With r2SCAN meta-GGA, we obtain for the $\mathrm{F_{i}}$–$\mathrm{H_{i}}$ center in monoclinic hafnia (charge 0, C1 symmetry, local vibrational mode: the 2nd highest of 2, a bend or wag of H across its bond to O) a Δω$_{harm}$ (¹⁶O → ¹⁸O at an O site 0.97 Å from the defect H) of -5.1 cm-1.